Compound, Symmetry, Method, Magnetisation μ0M [T], Degree of spin polarisation at the Fermi energy [%]
Eu3CrO6, Cmc21, r2SCAN, 1.67, 100